| compound | space group | method | result |
|---|---|---|---|
| YMg2Al5 | I4/mmm | r2SCAN | 4d-projected electron count per Y site in the occupied bands 2.6; occupied Y 4d band center relative to the Fermi level -2.47 eV; 3p-projected electron count per Al site in the occupied bands 2.3; occupied Al 3p band center relative to the Fermi level -3.10 eV |
| BiAl2SbO8 | Cmmm | r2SCAN | 5s-projected electron count per Sb site in the occupied bands 0.7; normalized first moment of the occupied Sb 5s projected density of states about the VBM -8.66 eV; 5p-projected electron count per Sb site in the occupied bands 1.1; normalized first moment of the occupied Sb 5p projected density of states about the VBM -5.25 eV; 2p-projected electron count per O site in the occupied bands 5.1; normalized first moment of the occupied O 2p projected density of states about the VBM -2.94 eV |
| C24H24O2S6 | P-1 | r²SCAN+rVV10 | 3p-projected electron count per S site in the occupied bands 3.8; normalized first moment of the occupied S 3p projected density of states about the VBM -4.32 eV |
| C20H39N5O7 | P1 | r²SCAN+rVV10 | 2p-projected electron count per N site in the occupied bands 3.3; normalized first moment of the occupied N 2p projected density of states about the VBM -5.17 eV |
| C15H15N3O2S | P-1 | r²SCAN+rVV10 | 2p-projected electron count per N site in the occupied bands 3.5; normalized first moment of the occupied N 2p projected density of states about the VBM -6.18 eV; 3p-projected electron count per S site in the occupied bands 4.4; normalized first moment of the occupied S 3p projected density of states about the VBM -1.64 eV |
| CsLiAmO3 | Cmcm | r2SCAN | 5p-projected electron count per Cs site in the occupied bands 5.9; occupied Cs 5p band center relative to the Fermi level -8.95 eV; 6d-projected electron count per Am site in the occupied bands 1.4; occupied Am 6d band center relative to the Fermi level -4.03 eV; 5f-projected electron count per Am site in the occupied bands 6.0; occupied Am 5f band center relative to the Fermi level -1.55 eV |
| C7H7N5O2S | P-1 | r²SCAN+rVV10 | 2p-projected electron count per C site in the occupied bands 2.8; normalized first moment of the occupied C 2p projected density of states about the VBM -4.26 eV; 1s-projected electron count per H site in the occupied bands 0.6; normalized first moment of the occupied H 1s projected density of states about the VBM -5.67 eV; 2p-projected electron count per O site in the occupied bands 4.8; normalized first moment of the occupied O 2p projected density of states about the VBM -2.95 eV |
| LiHoW2O8 | P2/c | r2SCAN | 5d-projected electron count per Ho site in the occupied bands 1.1; normalized first moment of the occupied Ho 5d projected density of states about the VBM -2.96 eV; 5d-projected electron count per W site in the occupied bands 3.0; normalized first moment of the occupied W 5d projected density of states about the VBM -3.89 eV; 2p-projected electron count per O site in the occupied bands 4.8; normalized first moment of the occupied O 2p projected density of states about the VBM -2.15 eV |
| Ag6ZnF8 | R-3 | r2SCAN | 4d-projected electron count per Ag site in the occupied bands 9.9; normalized first moment of the occupied Ag 4d projected density of states about the VBM -1.13 eV; 3d-projected electron count per Zn site in the occupied bands 9.9; normalized first moment of the occupied Zn 3d projected density of states about the VBM -3.91 eV; 2p-projected electron count per F site in the occupied bands 5.7; normalized first moment of the occupied F 2p projected density of states about the VBM -3.51 eV |
| Y2ZrS5 | Cmcm | r²SCAN+rVV10 | 4d-projected electron count per Y site in the occupied bands 1.7; 4d-projected electron count per Zr site in the occupied bands 2.5; 3p-projected electron count per S site in the occupied bands 4.7; normalized first moment of the occupied S 3p projected density of states about the VBM -2.15 eV |
| HoPdGe | Imm2 | r2SCAN | 4p-projected electron count per Ge site in the occupied bands 3.1; occupied Ge 4p band center relative to the Fermi level -2.93 eV |
| C10H10CdCl2N2S2 | Fdd2 | r²SCAN+rVV10 | 2p-projected electron count per C site in the occupied bands 2.7; normalized first moment of the occupied C 2p projected density of states about the VBM -5.40 eV; 3p-projected electron count per S site in the occupied bands 4.5; normalized first moment of the occupied S 3p projected density of states about the VBM -1.76 eV; 3p-projected electron count per Cl site in the occupied bands 5.7; normalized first moment of the occupied Cl 3p projected density of states about the VBM -1.80 eV |
| SmRu2Si2 | I4/mmm | r2SCAN | 5d-projected electron count per Sm site in the occupied bands 2.0; occupied Sm 5d band center relative to the Fermi level -2.73 eV; 4d-projected electron count per Ru site in the occupied bands 7.5; occupied Ru 4d band center relative to the Fermi level -2.46 eV; 3p-projected electron count per Si site in the occupied bands 2.7; occupied Si 3p band center relative to the Fermi level -3.45 eV |
| ZrNi4Al8 | I4/mmm | r2SCAN | 4d-projected electron count per Zr site in the occupied bands 3.3; occupied Zr 4d band center relative to the Fermi level -2.35 eV; 3d-projected electron count per Ni site in the occupied bands 8.9; occupied Ni 3d band center relative to the Fermi level -2.46 eV; 3p-projected electron count per Al site in the occupied bands 2.3; occupied Al 3p band center relative to the Fermi level -4.25 eV |
| Ba2Eu2Cu2Ti2O11 | P4/mmm | r²SCAN+U | 3d-projected electron count per Cu site in the occupied bands 9.2; occupied Cu 3d band center relative to the Fermi level -3.59 eV; 3d-projected electron count per Ti site in the occupied bands 1.9; occupied Ti 3d band center relative to the Fermi level -3.63 eV; 2p-projected electron count per O site in the occupied bands 5.0; occupied O 2p band center relative to the Fermi level -2.50 eV |
| silver bismuth tungstate | I-4 | r2SCAN | 5d-projected electron count per W site in the occupied bands 3.1; normalized first moment of the occupied W 5d projected density of states about the VBM -4.82 eV; 2p-projected electron count per O site in the occupied bands 4.8; normalized first moment of the occupied O 2p projected density of states about the VBM -3.36 eV |
| MnNbVO6 | Pca2_1 | r²SCAN+U | 2p-projected electron count per O site in the occupied bands 4.9; normalized first moment of the occupied O 2p projected density of states about the VBM -3.71 eV |
| NiAs-type PtSn | P6_3/mmc | r2SCAN | 5d-projected electron count per Pt site in the occupied bands 9.0; occupied Pt 5d band center relative to the Fermi level -3.83 eV; 5s-projected electron count per Sn site in the occupied bands 1.5; occupied Sn 5s band center relative to the Fermi level -7.73 eV; 5p-projected electron count per Sn site in the occupied bands 2.5; occupied Sn 5p band center relative to the Fermi level -3.85 eV |
| BaAg2SiSe2S2 | C2 | r²SCAN+rVV10 | 4d-projected electron count per Ag site in the occupied bands 9.8; normalized first moment of the occupied Ag 4d projected density of states about the VBM -4.28 eV; 5p-projected electron count per Ba site in the occupied bands 6.0; normalized first moment of the occupied Ba 5p projected density of states about the VBM -13.61 eV; 3p-projected electron count per Si site in the occupied bands 2.2; 4p-projected electron count per Se site in the occupied bands 4.9 |
| Sr2Mg2Zn15 | R-3m | r2SCAN | 3d-projected electron count per Zn site in the occupied bands 10; occupied Zn 3d band center relative to the Fermi level -7.60 eV |
| ZrRhIrSn | F-43m | r2SCAN | 4d-projected electron count per Zr site in the occupied bands 2.9; occupied Zr 4d band center relative to the Fermi level -3.64 eV; 4d-projected electron count per Rh site in the occupied bands 8.5; occupied Rh 4d band center relative to the Fermi level -3.03 eV; 5d-projected electron count per Ir site in the occupied bands 8.1; occupied Ir 5d band center relative to the Fermi level -3.42 eV |
| Mg2Zr2CuAgAu2 | P-4m2 | r2SCAN | 4d-projected electron count per Zr site in the occupied bands 3.5; occupied Zr 4d band center relative to the Fermi level -2.15 eV; 3d-projected electron count per Cu site in the occupied bands 9.7; occupied Cu 3d band center relative to the Fermi level -2.99 eV; 4d-projected electron count per Ag site in the occupied bands 9.8; occupied Ag 4d band center relative to the Fermi level -5.34 eV |
| Ba4AsOTe | Cmcm | r²SCAN+rVV10 | 2p-projected electron count per O site in the occupied bands 5.3; occupied O 2p band center relative to the Fermi level -4.41 eV; 5s-projected electron count per Te site in the occupied bands 1.8; occupied Te 5s band center relative to the Fermi level -12.29 eV; 5p-projected electron count per Te site in the occupied bands 5.2; occupied Te 5p band center relative to the Fermi level -4.06 eV |
| MgTi2O5 | Cmc21 | r2SCAN | 3d-projected electron count per Ti site in the occupied bands 1.9; normalized first moment of the occupied Ti 3d projected density of states about the VBM -2.99 eV; 2p-projected electron count per O site in the occupied bands 5.0; normalized first moment of the occupied O 2p projected density of states about the VBM -2.09 eV |